With r2SCAN+SOC + Boltzmann transport with a constant mean free path, we obtain for NiRhP in P-62m (r2SCAN structure) (remark: not checked against measurements) a three-axis average of the transverse orbital MR at a field-mean free path product of 100 T nm of 0.93 %, a three-axis average of the transverse orbital MR at a field-mean free path product of 1000 T nm of 41 %, an ordinary (orbital) longitudinal magnetoresistance averaged over three axes at a field–mean-free-path product of 100 T nm of 0.18 % and an ordinary (orbital) longitudinal magnetoresistance averaged over three axes at a field–mean-free-path product of 1000 T nm of 4.6 %.
Calculations on Ca2 Li1 Si3 in No. 58 (r2SCAN structure, axes c < a < b) with r2SCAN + Boltzmann transport with a constant mean free path (remark: not checked against measurements) yield a three-axis average of the transverse orbital MR at a field-mean free path product of 100 T nm of 1.2 %, a three-axis average of the transverse orbital MR at a field-mean free path product of 1000 T nm of 66 %, an ordinary (orbital) longitudinal magnetoresistance averaged over three axes at a field–mean-free-path product of 100 T nm of 0.60 % and an ordinary (orbital) longitudinal magnetoresistance averaged over three axes at a field–mean-free-path product of 1000 T nm of 17 %.
Calculations on LaZn5 in P6/mmm (r2SCAN structure) with PBEsol + Boltzmann transport with a constant mean free path (remark: not checked against measurements) yield a three-axis average of the transverse orbital MR at a field-mean free path product of 100 T nm of 1.9 %, a three-axis average of the transverse orbital MR at a field-mean free path product of 1000 T nm of 44 %, an ordinary (orbital) longitudinal magnetoresistance averaged over three axes at a field–mean-free-path product of 100 T nm of 0.80 % and an ordinary (orbital) longitudinal magnetoresistance averaged over three axes at a field–mean-free-path product of 1000 T nm of 16 %.
With PBEsol + Boltzmann transport with a constant mean free path, we obtain for Ir5 La1 in No. 191 (r2SCAN structure) (remark: not checked against measurements) a three-axis average of the transverse orbital MR at a field-mean free path product of 100 T nm of 3.3 %, a three-axis average of the transverse orbital MR at a field-mean free path product of 1000 T nm of 72 %, an ordinary (orbital) longitudinal magnetoresistance averaged over three axes at a field–mean-free-path product of 100 T nm of 1.6 % and an ordinary (orbital) longitudinal magnetoresistance averaged over three axes at a field–mean-free-path product of 1000 T nm of 24 %.
Calculations on Hg1 Mg3 in No. 194 (r2SCAN structure) with PBEsol + Boltzmann transport with a constant mean free path (remark: not checked against measurements) yield a three-axis average of the transverse orbital MR at a field-mean free path product of 100 T nm of 2.0 %, a three-axis average of the transverse orbital MR at a field-mean free path product of 1000 T nm of 58 %, an ordinary (orbital) longitudinal magnetoresistance averaged over three axes at a field–mean-free-path product of 100 T nm of 0.58 % and an ordinary (orbital) longitudinal magnetoresistance averaged over three axes at a field–mean-free-path product of 1000 T nm of 12 %.
Calculations on Re2N in P63/mmc (r2SCAN structure) with r2SCAN+SOC + Boltzmann transport with a constant mean free path (remark: not checked against measurements) yield a three-axis average of the transverse orbital MR at a field-mean free path product of 100 T nm of 1.3 %, a three-axis average of the transverse orbital MR at a field-mean free path product of 1000 T nm of 34 %, an ordinary (orbital) longitudinal magnetoresistance averaged over three axes at a field–mean-free-path product of 100 T nm of 0.15 % and an ordinary (orbital) longitudinal magnetoresistance averaged over three axes at a field–mean-free-path product of 1000 T nm of 2.1 %.
Calculations on Cd1 Li2 Pb1 in No. 216 (r2SCAN structure) with PBEsol + Boltzmann transport with a constant mean free path (remark: not checked against measurements; the lattice has imaginary phonons at 295 K in one or more functionals) yield a three-axis average of the transverse orbital MR at a field-mean free path product of 100 T nm of 3.8 %, a three-axis average of the transverse orbital MR at a field-mean free path product of 1000 T nm of 120 %, an ordinary (orbital) longitudinal magnetoresistance averaged over three axes at a field–mean-free-path product of 100 T nm of 3.9 % and an ordinary (orbital) longitudinal magnetoresistance averaged over three axes at a field–mean-free-path product of 1000 T nm of 70 %.
Calculations on Ca1 Ge2 Pt1 in No. 71 (r2SCAN structure, axes a < b < c) with PBEsol + Boltzmann transport with a constant mean free path (remark: not checked against measurements) yield a three-axis average of the transverse orbital MR at a field-mean free path product of 100 T nm of 2.7 %, a three-axis average of the transverse orbital MR at a field-mean free path product of 1000 T nm of 60 %, an ordinary (orbital) longitudinal magnetoresistance averaged over three axes at a field–mean-free-path product of 100 T nm of 1.4 % and an ordinary (orbital) longitudinal magnetoresistance averaged over three axes at a field–mean-free-path product of 1000 T nm of 27 %.
Calculations on Cd1 Sr1 in No. 221 (r2SCAN structure) with PBEsol + Boltzmann transport with a constant mean free path (remark: not checked against measurements) yield a three-axis average of the transverse orbital MR at a field-mean free path product of 100 T nm of 1.5 %, a three-axis average of the transverse orbital MR at a field-mean free path product of 1000 T nm of 34 %, an ordinary (orbital) longitudinal magnetoresistance averaged over three axes at a field–mean-free-path product of 100 T nm of 0.54 % and an ordinary (orbital) longitudinal magnetoresistance averaged over three axes at a field–mean-free-path product of 1000 T nm of 10 %.
Calculations on Lu1 Pd2 Si1 in No. 62 (r2SCAN structure, axes c < b < a) with LAK + Boltzmann transport with a constant mean free path (remark: not checked against measurements) yield a three-axis average of the transverse orbital MR at a field-mean free path product of 100 T nm of 2.6 %, a three-axis average of the transverse orbital MR at a field-mean free path product of 1000 T nm of 62 %, an ordinary (orbital) longitudinal magnetoresistance averaged over three axes at a field–mean-free-path product of 100 T nm of 1.5 % and an ordinary (orbital) longitudinal magnetoresistance averaged over three axes at a field–mean-free-path product of 1000 T nm of 24 %.
Calculations on full-Heusler LuNi$_2$Sn (r2SCAN structure) with PBEsol + Boltzmann transport with a constant mean free path (remark: not checked against measurements) yield a three-axis average of the transverse orbital MR at a field-mean free path product of 100 T nm of 1.8 %, a three-axis average of the transverse orbital MR at a field-mean free path product of 1000 T nm of 42 %, an ordinary (orbital) longitudinal magnetoresistance averaged over three axes at a field–mean-free-path product of 100 T nm of 0.97 % and an ordinary (orbital) longitudinal magnetoresistance averaged over three axes at a field–mean-free-path product of 1000 T nm of 18 %.
Calculations on Ge2 Rh2 Sr1 in No. 139 (r2SCAN structure) with LAK + Boltzmann transport with a constant mean free path (remark: not checked against measurements) yield a three-axis average of the transverse orbital MR at a field-mean free path product of 100 T nm of 0.68 %, a three-axis average of the transverse orbital MR at a field-mean free path product of 1000 T nm of 17 %, an ordinary (orbital) longitudinal magnetoresistance averaged over three axes at a field–mean-free-path product of 100 T nm of 0.13 % and an ordinary (orbital) longitudinal magnetoresistance averaged over three axes at a field–mean-free-path product of 1000 T nm of 3.8 %.
Calculations on CsCl-type LuIr (r2SCAN structure) with HSE06 + Boltzmann transport with a constant mean free path (remark: not checked against measurements) yield a three-axis average of the transverse orbital MR at a field-mean free path product of 100 T nm of 4.8 %, a three-axis average of the transverse orbital MR at a field-mean free path product of 1000 T nm of 93 %, an ordinary (orbital) longitudinal magnetoresistance averaged over three axes at a field–mean-free-path product of 100 T nm of 0.38 % and an ordinary (orbital) longitudinal magnetoresistance averaged over three axes at a field–mean-free-path product of 1000 T nm of 2.3 %.
With PBEsol + Boltzmann transport with a constant mean free path, we obtain for La1 Os1 Si3 in No. 107 (r2SCAN structure) (remark: not checked against measurements) a three-axis average of the transverse orbital MR at a field-mean free path product of 100 T nm of 0.62 %, a three-axis average of the transverse orbital MR at a field-mean free path product of 1000 T nm of 25 %, an ordinary (orbital) longitudinal magnetoresistance averaged over three axes at a field–mean-free-path product of 100 T nm of 0.20 % and an ordinary (orbital) longitudinal magnetoresistance averaged over three axes at a field–mean-free-path product of 1000 T nm of 6.8 %.
With LAK + Boltzmann transport with a constant mean free path, we obtain for Ca1 Pb1 Pd1 in No. 189 (r2SCAN structure) (remark: not checked against measurements) a three-axis average of the transverse orbital MR at a field-mean free path product of 100 T nm of 1.6 %, a three-axis average of the transverse orbital MR at a field-mean free path product of 1000 T nm of 30 %, an ordinary (orbital) longitudinal magnetoresistance averaged over three axes at a field–mean-free-path product of 100 T nm of 0.72 % and an ordinary (orbital) longitudinal magnetoresistance averaged over three axes at a field–mean-free-path product of 1000 T nm of 10 %.
Calculations on Ga3 Re1 in No. 136 (r2SCAN structure) with LAK + Boltzmann transport with a constant mean free path (remark: not checked against measurements) yield a three-axis average of the transverse orbital MR at a field-mean free path product of 100 T nm of 1.7 %, a three-axis average of the transverse orbital MR at a field-mean free path product of 1000 T nm of 44 %, an ordinary (orbital) longitudinal magnetoresistance averaged over three axes at a field–mean-free-path product of 100 T nm of 0.88 % and an ordinary (orbital) longitudinal magnetoresistance averaged over three axes at a field–mean-free-path product of 1000 T nm of 24 %.
Calculations on MgNi3B2 in P6422 (r2SCAN structure) with HSE06 + Boltzmann transport with a constant mean free path (remark: not checked against measurements) yield a three-axis average of the transverse orbital MR at a field-mean free path product of 100 T nm of 2.0 %, a three-axis average of the transverse orbital MR at a field-mean free path product of 1000 T nm of 64 %, an ordinary (orbital) longitudinal magnetoresistance averaged over three axes at a field–mean-free-path product of 100 T nm of 0.89 % and an ordinary (orbital) longitudinal magnetoresistance averaged over three axes at a field–mean-free-path product of 1000 T nm of 20 %.
With HSE06 + Boltzmann transport with a constant mean free path, we obtain for CaF2-type platinum dialuminide (r2SCAN structure) (remark: not checked against measurements) a three-axis average of the transverse orbital MR at a field-mean free path product of 100 T nm of 0.36 %, a three-axis average of the transverse orbital MR at a field-mean free path product of 1000 T nm of 14 %, an ordinary (orbital) longitudinal magnetoresistance averaged over three axes at a field–mean-free-path product of 100 T nm of 0.31 % and an ordinary (orbital) longitudinal magnetoresistance averaged over three axes at a field–mean-free-path product of 1000 T nm of 9.3 %.
With HSE06 + Boltzmann transport with a constant mean free path, we obtain for In2 Ir1 La1 in No. 63 (r2SCAN structure, axes a < c < b) (remark: not checked against measurements) a three-axis average of the transverse orbital MR at a field-mean free path product of 100 T nm of 1.7 %, a three-axis average of the transverse orbital MR at a field-mean free path product of 1000 T nm of 39 %, an ordinary (orbital) longitudinal magnetoresistance averaged over three axes at a field–mean-free-path product of 100 T nm of 0.63 % and an ordinary (orbital) longitudinal magnetoresistance averaged over three axes at a field–mean-free-path product of 1000 T nm of 16 %.
Calculations on In1 Ni1 Y1 in No. 189 (r2SCAN structure) with r2SCAN+SOC + Boltzmann transport with a constant mean free path (remark: not checked against measurements) yield a three-axis average of the transverse orbital MR at a field-mean free path product of 100 T nm of 2.2 %, a three-axis average of the transverse orbital MR at a field-mean free path product of 1000 T nm of 49 %, an ordinary (orbital) longitudinal magnetoresistance averaged over three axes at a field–mean-free-path product of 100 T nm of 1.1 % and an ordinary (orbital) longitudinal magnetoresistance averaged over three axes at a field–mean-free-path product of 1000 T nm of 19 %.
Calculations on KIn4 in I4/mmm (r2SCAN structure) with HSE06 + Boltzmann transport with a constant mean free path (remark: not checked against measurements) yield a three-axis average of the transverse orbital MR at a field-mean free path product of 100 T nm of 3.2 %, a three-axis average of the transverse orbital MR at a field-mean free path product of 1000 T nm of 81 %, an ordinary (orbital) longitudinal magnetoresistance averaged over three axes at a field–mean-free-path product of 100 T nm of 1.3 % and an ordinary (orbital) longitudinal magnetoresistance averaged over three axes at a field–mean-free-path product of 1000 T nm of 18 %.
Calculations on Mg3Au in P63cm (r2SCAN structure) with HSE06 + Boltzmann transport with a constant mean free path (remark: not checked against measurements) yield a three-axis average of the transverse orbital MR at a field-mean free path product of 100 T nm of 9.4 %, a three-axis average of the transverse orbital MR at a field-mean free path product of 1000 T nm of 120 %, an ordinary (orbital) longitudinal magnetoresistance averaged over three axes at a field–mean-free-path product of 100 T nm of 5.2 % and an ordinary (orbital) longitudinal magnetoresistance averaged over three axes at a field–mean-free-path product of 1000 T nm of 43 %.
With HSE06 + Boltzmann transport with a constant mean free path, we obtain for Hf6 Ni1 Sb2 in No. 189 (r2SCAN structure) (remark: not checked against measurements) a three-axis average of the transverse orbital MR at a field-mean free path product of 100 T nm of 1.1 %, a three-axis average of the transverse orbital MR at a field-mean free path product of 1000 T nm of 42 %, an ordinary (orbital) longitudinal magnetoresistance averaged over three axes at a field–mean-free-path product of 100 T nm of 0.48 % and an ordinary (orbital) longitudinal magnetoresistance averaged over three axes at a field–mean-free-path product of 1000 T nm of 21 %.
With r2SCAN+SOC + Boltzmann transport with a constant mean free path, we obtain for La4As3 in I-43d (r2SCAN structure) (remark: not checked against measurements; without dispersion, so weakly bound layers or chains may lie too far apart) a three-axis average of the transverse orbital MR at a field-mean free path product of 100 T nm of 2.3 %, a three-axis average of the transverse orbital MR at a field-mean free path product of 1000 T nm of 68 %, an ordinary (orbital) longitudinal magnetoresistance averaged over three axes at a field–mean-free-path product of 100 T nm of 1.2 % and an ordinary (orbital) longitudinal magnetoresistance averaged over three axes at a field–mean-free-path product of 1000 T nm of 14 %.
With r2SCAN+SOC + Boltzmann transport with a constant mean free path, we obtain for KAu5 in P6/mmm (r2SCAN structure) (remark: not checked against measurements) a three-axis average of the transverse orbital MR at a field-mean free path product of 100 T nm of 1.9 %, a three-axis average of the transverse orbital MR at a field-mean free path product of 1000 T nm of 47 %, an ordinary (orbital) longitudinal magnetoresistance averaged over three axes at a field–mean-free-path product of 100 T nm of 0.90 % and an ordinary (orbital) longitudinal magnetoresistance averaged over three axes at a field–mean-free-path product of 1000 T nm of 19 %.
With r2SCAN + Boltzmann transport with a constant mean free path, we obtain for LuAu2In in Fm-3m (r2SCAN structure) (remark: not checked against measurements) a three-axis average of the transverse orbital MR at a field-mean free path product of 100 T nm of 2.0 %, a three-axis average of the transverse orbital MR at a field-mean free path product of 1000 T nm of 47 %, an ordinary (orbital) longitudinal magnetoresistance averaged over three axes at a field–mean-free-path product of 100 T nm of 1.5 % and an ordinary (orbital) longitudinal magnetoresistance averaged over three axes at a field–mean-free-path product of 1000 T nm of 20 %.
Calculations on SrIr2B2 in Fddd (r2SCAN structure, axes a < b < c) with HSE06 + Boltzmann transport with a constant mean free path (remark: not checked against measurements) yield a three-axis average of the transverse orbital MR at a field-mean free path product of 100 T nm of 1.7 %, a three-axis average of the transverse orbital MR at a field-mean free path product of 1000 T nm of 65 %, an ordinary (orbital) longitudinal magnetoresistance averaged over three axes at a field–mean-free-path product of 100 T nm of 0.66 % and an ordinary (orbital) longitudinal magnetoresistance averaged over three axes at a field–mean-free-path product of 1000 T nm of 12 %.
Calculations on La3InC in Pm-3m (r2SCAN structure) with r2SCAN+SOC + Boltzmann transport with a constant mean free path (remark: not checked against measurements) yield a three-axis average of the transverse orbital MR at a field-mean free path product of 100 T nm of 4.5 %, a three-axis average of the transverse orbital MR at a field-mean free path product of 1000 T nm of 99 %, an ordinary (orbital) longitudinal magnetoresistance averaged over three axes at a field–mean-free-path product of 100 T nm of 2.2 % and an ordinary (orbital) longitudinal magnetoresistance averaged over three axes at a field–mean-free-path product of 1000 T nm of 21 %.
Calculations on Y2 Zn17 in No. 166 (r2SCAN structure) with LAK + Boltzmann transport with a constant mean free path (remark: not checked against measurements) yield a three-axis average of the transverse orbital MR at a field-mean free path product of 100 T nm of 4.3 %, a three-axis average of the transverse orbital MR at a field-mean free path product of 1000 T nm of 95 %, an ordinary (orbital) longitudinal magnetoresistance averaged over three axes at a field–mean-free-path product of 100 T nm of 2.4 % and an ordinary (orbital) longitudinal magnetoresistance averaged over three axes at a field–mean-free-path product of 1000 T nm of 30 %.
Calculations on Cu4 Lu3 Si4 in No. 71 (r2SCAN structure, axes a < b < c) with r2SCAN+SOC + Boltzmann transport with a constant mean free path (remark: not checked against measurements) yield a three-axis average of the transverse orbital MR at a field-mean free path product of 100 T nm of 1.3 %, a three-axis average of the transverse orbital MR at a field-mean free path product of 1000 T nm of 36 %, an ordinary (orbital) longitudinal magnetoresistance averaged over three axes at a field–mean-free-path product of 100 T nm of 0.41 % and an ordinary (orbital) longitudinal magnetoresistance averaged over three axes at a field–mean-free-path product of 1000 T nm of 6.7 %.
Calculations on Td-tantalum iridium telluride (r2SCAN structure, axes a < b < c) with r2SCAN + Boltzmann transport with a constant mean free path (remark: not checked against measurements; without dispersion, so weakly bound layers or chains may lie too far apart; its Fermi surface is small, so slight doping could change this greatly) yield a three-axis average of the transverse orbital MR at a field-mean free path product of 100 T nm of 6.9 %, a three-axis average of the transverse orbital MR at a field-mean free path product of 1000 T nm of 170 %, an ordinary (orbital) longitudinal magnetoresistance averaged over three axes at a field–mean-free-path product of 100 T nm of 3.7 % and an ordinary (orbital) longitudinal magnetoresistance averaged over three axes at a field–mean-free-path product of 1000 T nm of 22 %.
With r2SCAN + Boltzmann transport with a constant mean free path, we obtain for LiRh2Si2 in P4/mbm (r2SCAN structure) (remark: not checked against measurements) a three-axis average of the transverse orbital MR at a field-mean free path product of 100 T nm of 1.9 %, a three-axis average of the transverse orbital MR at a field-mean free path product of 1000 T nm of 40 %, an ordinary (orbital) longitudinal magnetoresistance averaged over three axes at a field–mean-free-path product of 100 T nm of 0.95 % and an ordinary (orbital) longitudinal magnetoresistance averaged over three axes at a field–mean-free-path product of 1000 T nm of 19 %.